LAK + Boltzmann transport with a constant mean free path gives MgPd5P (P4/mmm) (r2SCAN structure) (remark: not checked against measurements) a transverse orbital magnetoresistance Δρ/ρ (averaged over three axes, with field times mean free path at 100 T nm) of 1.4 %, a transverse orbital magnetoresistance Δρ/ρ (averaged over three axes, with field times mean free path at 1000 T nm) of 35 %, a longitudinal orbital magnetoresistance Δρ/ρ (averaged over three axes, with field times mean free path at 100 T nm) of 0.49 % and a longitudinal orbital magnetoresistance Δρ/ρ (averaged over three axes, with field times mean free path at 1000 T nm) of 9.7 %.
r2SCAN + Boltzmann transport with a constant mean free path predicts that Ca₂Pd₂Ge (Fdd2) (r2SCAN structure, axes c < a < b) (remark: not checked against measurements) has a transverse orbital magnetoresistance Δρ/ρ (averaged over three axes, with field times mean free path at 100 T nm) of 3.5 %, a transverse orbital magnetoresistance Δρ/ρ (averaged over three axes, with field times mean free path at 1000 T nm) of 130 %, a longitudinal orbital magnetoresistance Δρ/ρ (averaged over three axes, with field times mean free path at 100 T nm) of 1.6 % and a longitudinal orbital magnetoresistance Δρ/ρ (averaged over three axes, with field times mean free path at 1000 T nm) of 18 %.
PBEsol + Boltzmann transport with a constant mean free path gives LuNi₄Sn (F-43m) (r2SCAN structure) (remark: not checked against measurements) a transverse orbital magnetoresistance Δρ/ρ (averaged over three axes, with field times mean free path at 100 T nm) of 2.2 %, a transverse orbital magnetoresistance Δρ/ρ (averaged over three axes, with field times mean free path at 1000 T nm) of 45 %, a longitudinal orbital magnetoresistance Δρ/ρ (averaged over three axes, with field times mean free path at 100 T nm) of 1.2 % and a longitudinal orbital magnetoresistance Δρ/ρ (averaged over three axes, with field times mean free path at 1000 T nm) of 21 %.
PBEsol + Boltzmann transport with a constant mean free path gives Li₂IrGa (F-43m) (r2SCAN structure) (remark: not checked against measurements) a transverse orbital magnetoresistance Δρ/ρ (averaged over three axes, with field times mean free path at 100 T nm) of 0.56 %, a transverse orbital magnetoresistance Δρ/ρ (averaged over three axes, with field times mean free path at 1000 T nm) of 20 %, a longitudinal orbital magnetoresistance Δρ/ρ (averaged over three axes, with field times mean free path at 100 T nm) of 0.23 % and a longitudinal orbital magnetoresistance Δρ/ρ (averaged over three axes, with field times mean free path at 1000 T nm) of 5.3 %.
r2SCAN + Boltzmann transport with a constant mean free path predicts that YNiSi₃ (Cmmm) (r2SCAN structure, axes a < c < b) (remark: not checked against measurements) has a transverse orbital magnetoresistance Δρ/ρ (averaged over three axes, with field times mean free path at 100 T nm) of 2.3 %, a transverse orbital magnetoresistance Δρ/ρ (averaged over three axes, with field times mean free path at 1000 T nm) of 58 %, a longitudinal orbital magnetoresistance Δρ/ρ (averaged over three axes, with field times mean free path at 100 T nm) of 0.95 % and a longitudinal orbital magnetoresistance Δρ/ρ (averaged over three axes, with field times mean free path at 1000 T nm) of 19 %.
LAK + Boltzmann transport with a constant mean free path predicts that Ni2GeP (Pbcm) (r2SCAN structure, axes c < b < a) (remark: not checked against measurements) has a transverse orbital magnetoresistance Δρ/ρ (averaged over three axes, with field times mean free path at 100 T nm) of 4.3 %, a transverse orbital magnetoresistance Δρ/ρ (averaged over three axes, with field times mean free path at 1000 T nm) of 78 %, a longitudinal orbital magnetoresistance Δρ/ρ (averaged over three axes, with field times mean free path at 100 T nm) of 2.3 % and a longitudinal orbital magnetoresistance Δρ/ρ (averaged over three axes, with field times mean free path at 1000 T nm) of 28 %.
r2SCAN + Boltzmann transport with a constant mean free path gives HfBe5 (P6/mmm) (r2SCAN structure) (remark: not checked against measurements) a transverse orbital magnetoresistance Δρ/ρ (averaged over three axes, with field times mean free path at 100 T nm) of 1.6 %, a transverse orbital magnetoresistance Δρ/ρ (averaged over three axes, with field times mean free path at 1000 T nm) of 68 %, a longitudinal orbital magnetoresistance Δρ/ρ (averaged over three axes, with field times mean free path at 100 T nm) of 0.45 % and a longitudinal orbital magnetoresistance Δρ/ρ (averaged over three axes, with field times mean free path at 1000 T nm) of 6.5 %.
r2SCAN + spin-orbit coupling + Boltzmann transport with a constant mean free path predicts that Li₂PtIn (F-43m) (r2SCAN structure) (remark: not checked against measurements) has a transverse orbital magnetoresistance Δρ/ρ (averaged over three axes, with field times mean free path at 100 T nm) of 0.30 %, a transverse orbital magnetoresistance Δρ/ρ (averaged over three axes, with field times mean free path at 1000 T nm) of 16 %, a longitudinal orbital magnetoresistance Δρ/ρ (averaged over three axes, with field times mean free path at 100 T nm) of 0.14 % and a longitudinal orbital magnetoresistance Δρ/ρ (averaged over three axes, with field times mean free path at 1000 T nm) of 6.5 %.
HSE06 + Boltzmann transport with a constant mean free path predicts that Ti2CS (P63/mmc) (r2SCAN structure) (remark: not checked against measurements) has a transverse orbital magnetoresistance Δρ/ρ (averaged over three axes, with field times mean free path at 100 T nm) of 5.0 %, a transverse orbital magnetoresistance Δρ/ρ (averaged over three axes, with field times mean free path at 1000 T nm) of 120 %, a longitudinal orbital magnetoresistance Δρ/ρ (averaged over three axes, with field times mean free path at 100 T nm) of 2.5 % and a longitudinal orbital magnetoresistance Δρ/ρ (averaged over three axes, with field times mean free path at 1000 T nm) of 32 %.
r2SCAN + Boltzmann transport with a constant mean free path gives Zr₅RuSb₃ (P6₃/mcm) (r2SCAN structure) (remark: not checked against measurements) a transverse orbital magnetoresistance Δρ/ρ (averaged over three axes, with field times mean free path at 100 T nm) of 6.5 %, a transverse orbital magnetoresistance Δρ/ρ (averaged over three axes, with field times mean free path at 1000 T nm) of 120 %, a longitudinal orbital magnetoresistance Δρ/ρ (averaged over three axes, with field times mean free path at 100 T nm) of 4.0 % and a longitudinal orbital magnetoresistance Δρ/ρ (averaged over three axes, with field times mean free path at 1000 T nm) of 44 %.
r2SCAN + spin-orbit coupling + Boltzmann transport with a constant mean free path predicts that Ca2AgSi3 (Fmmm) (r2SCAN structure, axes a < b < c) (remark: not checked against measurements) has a transverse orbital magnetoresistance Δρ/ρ (averaged over three axes, with field times mean free path at 100 T nm) of 0.69 %, a transverse orbital magnetoresistance Δρ/ρ (averaged over three axes, with field times mean free path at 1000 T nm) of 34 %, a longitudinal orbital magnetoresistance Δρ/ρ (averaged over three axes, with field times mean free path at 100 T nm) of 0.14 % and a longitudinal orbital magnetoresistance Δρ/ρ (averaged over three axes, with field times mean free path at 1000 T nm) of 2.6 %.
PBEsol + Boltzmann transport with a constant mean free path gives h-Al₂Ti (r2SCAN structure, axes a < c < b) (remark: not checked against measurements) a transverse orbital magnetoresistance Δρ/ρ (averaged over three axes, with field times mean free path at 100 T nm) of 2.6 %, a transverse orbital magnetoresistance Δρ/ρ (averaged over three axes, with field times mean free path at 1000 T nm) of 54 %, a longitudinal orbital magnetoresistance Δρ/ρ (averaged over three axes, with field times mean free path at 100 T nm) of 1.1 % and a longitudinal orbital magnetoresistance Δρ/ρ (averaged over three axes, with field times mean free path at 1000 T nm) of 17 %.
r2SCAN + spin-orbit coupling + Boltzmann transport with a constant mean free path gives Hf₂CuSb₃ (P-4m2) (r2SCAN structure) (remark: not checked against measurements) a transverse orbital magnetoresistance Δρ/ρ (averaged over three axes, with field times mean free path at 100 T nm) of 1.3 %, a transverse orbital magnetoresistance Δρ/ρ (averaged over three axes, with field times mean free path at 1000 T nm) of 48 %, a longitudinal orbital magnetoresistance Δρ/ρ (averaged over three axes, with field times mean free path at 100 T nm) of 0.32 % and a longitudinal orbital magnetoresistance Δρ/ρ (averaged over three axes, with field times mean free path at 1000 T nm) of 5.0 %.
r2SCAN + spin-orbit coupling + Boltzmann transport with a constant mean free path predicts that filled skutterudite LaPt₄Ge₁₂ (r2SCAN structure) (remark: not checked against measurements) has a transverse orbital magnetoresistance Δρ/ρ (averaged over three axes, with field times mean free path at 100 T nm) of 4.5 %, a transverse orbital magnetoresistance Δρ/ρ (averaged over three axes, with field times mean free path at 1000 T nm) of 110 %, a longitudinal orbital magnetoresistance Δρ/ρ (averaged over three axes, with field times mean free path at 100 T nm) of 2.2 % and a longitudinal orbital magnetoresistance Δρ/ρ (averaged over three axes, with field times mean free path at 1000 T nm) of 34 %.
r2SCAN + spin-orbit coupling + Boltzmann transport with a constant mean free path gives Li2ZnGe (P63/mmc) (r2SCAN structure) (remark: not checked against measurements) a transverse orbital magnetoresistance Δρ/ρ (averaged over three axes, with field times mean free path at 100 T nm) of 2.5 %, a transverse orbital magnetoresistance Δρ/ρ (averaged over three axes, with field times mean free path at 1000 T nm) of 61 %, a longitudinal orbital magnetoresistance Δρ/ρ (averaged over three axes, with field times mean free path at 100 T nm) of 0.16 % and a longitudinal orbital magnetoresistance Δρ/ρ (averaged over three axes, with field times mean free path at 1000 T nm) of 2.0 %.
PBEsol + Boltzmann transport with a constant mean free path gives L12 Pt₃Ag (Pm-3m) (r2SCAN structure) (remark: not checked against measurements) a transverse orbital magnetoresistance Δρ/ρ (averaged over three axes, with field times mean free path at 100 T nm) of 2.7 %, a transverse orbital magnetoresistance Δρ/ρ (averaged over three axes, with field times mean free path at 1000 T nm) of 55 %, a longitudinal orbital magnetoresistance Δρ/ρ (averaged over three axes, with field times mean free path at 100 T nm) of 1.2 % and a longitudinal orbital magnetoresistance Δρ/ρ (averaged over three axes, with field times mean free path at 1000 T nm) of 20 %.
r2SCAN + spin-orbit coupling + Boltzmann transport with a constant mean free path gives ScPtSi (Pnma) (r2SCAN structure, axes b < a < c) (remark: not checked against measurements) a transverse orbital magnetoresistance Δρ/ρ (averaged over three axes, with field times mean free path at 100 T nm) of 2.6 %, a transverse orbital magnetoresistance Δρ/ρ (averaged over three axes, with field times mean free path at 1000 T nm) of 69 %, a longitudinal orbital magnetoresistance Δρ/ρ (averaged over three axes, with field times mean free path at 100 T nm) of 0.68 % and a longitudinal orbital magnetoresistance Δρ/ρ (averaged over three axes, with field times mean free path at 1000 T nm) of 12 %.
PBEsol + Boltzmann transport with a constant mean free path gives BaTiSe3 (P63/mmc) (r2SCAN structure) (remark: not checked against measurements; without dispersion, so weakly bound layers or chains may lie too far apart) a transverse orbital magnetoresistance Δρ/ρ (averaged over three axes, with field times mean free path at 100 T nm) of 3.9 %, a transverse orbital magnetoresistance Δρ/ρ (averaged over three axes, with field times mean free path at 1000 T nm) of 60 %, a longitudinal orbital magnetoresistance Δρ/ρ (averaged over three axes, with field times mean free path at 100 T nm) of 1.6 % and a longitudinal orbital magnetoresistance Δρ/ρ (averaged over three axes, with field times mean free path at 1000 T nm) of 17 %.
HSE06 + Boltzmann transport with a constant mean free path gives cubic perovskite SrNbO3 (Pm-3m) (r2SCAN structure) (remark: not checked against measurements) a transverse orbital magnetoresistance Δρ/ρ (averaged over three axes, with field times mean free path at 100 T nm) of 0.39 %, a transverse orbital magnetoresistance Δρ/ρ (averaged over three axes, with field times mean free path at 1000 T nm) of 12 %, a longitudinal orbital magnetoresistance Δρ/ρ (averaged over three axes, with field times mean free path at 100 T nm) of 0.15 % and a longitudinal orbital magnetoresistance Δρ/ρ (averaged over three axes, with field times mean free path at 1000 T nm) of 2.1 %.
r2SCAN + spin-orbit coupling + Boltzmann transport with a constant mean free path gives La7Pt3 (P63mc) (r2SCAN structure) (remark: not checked against measurements) a transverse orbital magnetoresistance Δρ/ρ (averaged over three axes, with field times mean free path at 100 T nm) of 6.2 %, a transverse orbital magnetoresistance Δρ/ρ (averaged over three axes, with field times mean free path at 1000 T nm) of 120 %, a longitudinal orbital magnetoresistance Δρ/ρ (averaged over three axes, with field times mean free path at 100 T nm) of 3.0 % and a longitudinal orbital magnetoresistance Δρ/ρ (averaged over three axes, with field times mean free path at 1000 T nm) of 37 %.
r2SCAN + spin-orbit coupling + Boltzmann transport with a constant mean free path predicts that LaNiGa₂ (Cmmm) (r2SCAN structure, axes a < c < b) (remark: not checked against measurements) has a transverse orbital magnetoresistance Δρ/ρ (averaged over three axes, with field times mean free path at 100 T nm) of 2.1 %, a transverse orbital magnetoresistance Δρ/ρ (averaged over three axes, with field times mean free path at 1000 T nm) of 54 %, a longitudinal orbital magnetoresistance Δρ/ρ (averaged over three axes, with field times mean free path at 100 T nm) of 1.2 % and a longitudinal orbital magnetoresistance Δρ/ρ (averaged over three axes, with field times mean free path at 1000 T nm) of 26 %.
PBEsol + Boltzmann transport with a constant mean free path predicts that BaAg2Ge2 (I4/mmm) (r2SCAN structure) (remark: not checked against measurements) has a transverse orbital magnetoresistance Δρ/ρ (averaged over three axes, with field times mean free path at 100 T nm) of 0.78 %, a transverse orbital magnetoresistance Δρ/ρ (averaged over three axes, with field times mean free path at 1000 T nm) of 26 %, a longitudinal orbital magnetoresistance Δρ/ρ (averaged over three axes, with field times mean free path at 100 T nm) of 0.33 % and a longitudinal orbital magnetoresistance Δρ/ρ (averaged over three axes, with field times mean free path at 1000 T nm) of 10 %.
LAK + Boltzmann transport with a constant mean free path predicts that RuB2-type osmium diboride (r2SCAN structure, axes a < c < b) (remark: not checked against measurements) has a transverse orbital magnetoresistance Δρ/ρ (averaged over three axes, with field times mean free path at 100 T nm) of 0.59 %, a transverse orbital magnetoresistance Δρ/ρ (averaged over three axes, with field times mean free path at 1000 T nm) of 23 %, a longitudinal orbital magnetoresistance Δρ/ρ (averaged over three axes, with field times mean free path at 100 T nm) of 0.16 % and a longitudinal orbital magnetoresistance Δρ/ρ (averaged over three axes, with field times mean free path at 1000 T nm) of 6.0 %.
PBEsol + Boltzmann transport with a constant mean free path predicts that Mo3S3Br (R-3) (r2SCAN structure) (remark: not checked against measurements) has a transverse orbital magnetoresistance Δρ/ρ (averaged over three axes, with field times mean free path at 100 T nm) of 1.5 %, a transverse orbital magnetoresistance Δρ/ρ (averaged over three axes, with field times mean free path at 1000 T nm) of 37 %, a longitudinal orbital magnetoresistance Δρ/ρ (averaged over three axes, with field times mean free path at 100 T nm) of 1.3 % and a longitudinal orbital magnetoresistance Δρ/ρ (averaged over three axes, with field times mean free path at 1000 T nm) of 26 %.
r2SCAN + Boltzmann transport with a constant mean free path predicts that LuRuGe (Pnma) (r2SCAN structure, axes b < a < c) (remark: not checked against measurements) has a transverse orbital magnetoresistance Δρ/ρ (averaged over three axes, with field times mean free path at 100 T nm) of 1.5 %, a transverse orbital magnetoresistance Δρ/ρ (averaged over three axes, with field times mean free path at 1000 T nm) of 45 %, a longitudinal orbital magnetoresistance Δρ/ρ (averaged over three axes, with field times mean free path at 100 T nm) of 0.89 % and a longitudinal orbital magnetoresistance Δρ/ρ (averaged over three axes, with field times mean free path at 1000 T nm) of 18 %.
r2SCAN + Boltzmann transport with a constant mean free path predicts that LuZn₁₂ (I4/mmm) (r2SCAN structure) (remark: not checked against measurements) has a transverse orbital magnetoresistance Δρ/ρ (averaged over three axes, with field times mean free path at 100 T nm) of 3.1 %, a transverse orbital magnetoresistance Δρ/ρ (averaged over three axes, with field times mean free path at 1000 T nm) of 74 %, a longitudinal orbital magnetoresistance Δρ/ρ (averaged over three axes, with field times mean free path at 100 T nm) of 1.9 % and a longitudinal orbital magnetoresistance Δρ/ρ (averaged over three axes, with field times mean free path at 1000 T nm) of 31 %.
LAK + Boltzmann transport with a constant mean free path gives Sr₂Pd (Pnma) (r2SCAN structure, axes b < a < c) (remark: not checked against measurements) a transverse orbital magnetoresistance Δρ/ρ (averaged over three axes, with field times mean free path at 100 T nm) of 2.9 %, a transverse orbital magnetoresistance Δρ/ρ (averaged over three axes, with field times mean free path at 1000 T nm) of 110 %, a longitudinal orbital magnetoresistance Δρ/ρ (averaged over three axes, with field times mean free path at 100 T nm) of 0.72 % and a longitudinal orbital magnetoresistance Δρ/ρ (averaged over three axes, with field times mean free path at 1000 T nm) of 11 %.
r2SCAN + spin-orbit coupling + Boltzmann transport with a constant mean free path predicts that LaRu₃B₂ (P6/mmm) (r2SCAN structure) (remark: not checked against measurements) has a transverse orbital magnetoresistance Δρ/ρ (averaged over three axes, with field times mean free path at 100 T nm) of 1.4 %, a transverse orbital magnetoresistance Δρ/ρ (averaged over three axes, with field times mean free path at 1000 T nm) of 38 %, a longitudinal orbital magnetoresistance Δρ/ρ (averaged over three axes, with field times mean free path at 100 T nm) of 0.50 % and a longitudinal orbital magnetoresistance Δρ/ρ (averaged over three axes, with field times mean free path at 1000 T nm) of 11 %.
r2SCAN + Boltzmann transport with a constant mean free path predicts that magnesium (I4/mmm) (r2SCAN structure) (remark: not checked against measurements; in the main functional it relaxed into a higher symmetry; the lattice has imaginary phonons at 295 K in one or more functionals) has a transverse orbital magnetoresistance Δρ/ρ (averaged over three axes, with field times mean free path at 100 T nm) of 0.91 %, a transverse orbital magnetoresistance Δρ/ρ (averaged over three axes, with field times mean free path at 1000 T nm) of 28 %, a longitudinal orbital magnetoresistance Δρ/ρ (averaged over three axes, with field times mean free path at 100 T nm) of 0.53 % and a longitudinal orbital magnetoresistance Δρ/ρ (averaged over three axes, with field times mean free path at 1000 T nm) of 17 %.
r2SCAN + Boltzmann transport with a constant mean free path gives FeSi-type rhodium germanide (r2SCAN structure) (remark: not checked against measurements) a transverse orbital magnetoresistance Δρ/ρ (averaged over three axes, with field times mean free path at 100 T nm) of 1.6 %, a transverse orbital magnetoresistance Δρ/ρ (averaged over three axes, with field times mean free path at 1000 T nm) of 110 %, a longitudinal orbital magnetoresistance Δρ/ρ (averaged over three axes, with field times mean free path at 100 T nm) of 0.37 % and a longitudinal orbital magnetoresistance Δρ/ρ (averaged over three axes, with field times mean free path at 1000 T nm) of 11 %.
PBEsol + Boltzmann transport with a constant mean free path gives Li₂AuIn (F-43m) (r2SCAN structure) (remark: not checked against measurements) a transverse orbital magnetoresistance Δρ/ρ (averaged over three axes, with field times mean free path at 100 T nm) of 0.41 %, a transverse orbital magnetoresistance Δρ/ρ (averaged over three axes, with field times mean free path at 1000 T nm) of 16 %, a longitudinal orbital magnetoresistance Δρ/ρ (averaged over three axes, with field times mean free path at 100 T nm) of 0.32 % and a longitudinal orbital magnetoresistance Δρ/ρ (averaged over three axes, with field times mean free path at 1000 T nm) of 9.6 %.
r2SCAN + Boltzmann transport with a constant mean free path predicts that Ni₅Al₃ (Cmmm) (r2SCAN structure, axes c < a < b) (remark: not checked against measurements) has a transverse orbital magnetoresistance Δρ/ρ (averaged over three axes, with field times mean free path at 100 T nm) of 1.3 %, a transverse orbital magnetoresistance Δρ/ρ (averaged over three axes, with field times mean free path at 1000 T nm) of 32 %, a longitudinal orbital magnetoresistance Δρ/ρ (averaged over three axes, with field times mean free path at 100 T nm) of 0.65 % and a longitudinal orbital magnetoresistance Δρ/ρ (averaged over three axes, with field times mean free path at 1000 T nm) of 17 %.